crystal, case, theory, remark, result
the reaction Ti(CH3CH(CH3)O)2(NH)* + H* → Ti(CH3CH(CH3)O)(NH)* + CH3CH(CH3)OH* on N/Ti-terminated TiN(100), -, r²SCAN+rVV10//rev-vdW-DF2, this method puts whole depositions too far uphill, reaction energy (each species adsorbed separately) 1.59 eV
Ir(111) with a terrace Cl coverage of 5.9 nm⁻², "etch step *IrCl2 + *Cl → IrCl3(g) (the Ir is an adatom, and takes Cl from the terrace), cell area 1.02 nm²", rev-vdW-DF2//r²SCAN+rVV10, not checked against measurements, "reaction energy (to the adsorbed products, before desorption) -0.26 eV; reaction energy (to the adsorbed product in its lowest form found) -0.33 eV"